PET-MAD-S 1.6 (machine-learned potential) run on triclinic HfSn3S4Se4 (P1), chlorine incorporated on the sulfur sublattice (Cl_{S}) (site 1 of 3), 1 in 12 (remark: doubtful: it includes the strain energy of another functional's geometry) finished: substitution energy = -1.05 eV